DFT results

We ran DFT (PBEsol) on Li2MnF4 [Cmmm] (-2% biaxial strain in the (001) plane) and found that its cell volume per atom is 10.9 Å³ per atom. When rhombohedral silver cobalt oxide [R3̄m] (sheared by +4.5% between the [0001] and [112̄0] axes) is calculated with DFT (PBEsol), the E(ε) − E(0) is 1.561 meV atom⁻¹ and the shear stress is 1.042 GPa. When monoclinic Si₇C [C2/m] is calculated with r2SCAN meta-GGA, the calculated E_gap is 0.00 eV. When rhombohedral Tl₄C₂Ge [R3m] is calculated with DFT-LDA (remark: doubtful: it includes the strain energy of another functional's geometry), the formation energy is 1.26 eV per atom. When In2AlAs3 [Imm2] (on the lattice of In2GaAs3) is calculated with HSE03, the calculated E_gap is 0.98 eV. When trigonal Sn₂Si₄C₅Ge [P3m1] (biaxially strained by -1.5% in the (0001) plane) is calculated with DFT (PBE), the calculated E_gap is 0.00 eV. When trigonal YAlN₂ [P3m1] is calculated with DFT (PBEsol), the cell volume per atom is 11.3 Å³ per atom. We ran DFT (PBE) on Y3BiO4Se2 [Amm2] (+1% biaxial strain in the (010) plane) (remark: doubtful: the k-points may have missed a band edge, or a crossing of bands) and found that its hole effective mass (harmonic mean over directions) is 0.717 m0.